First-principles data

compound, symmetry, case, functional, density of states within about 0.4 eV of the Fermi energy [states/eV per atom]
Ca3Ni2Zn2Sb4, P-3m1, "Hg substituting for Zn, 1 in 6", HSE06, 0.421
Ba2Ti2O5, P4/mmm, -, r2SCAN, 0.371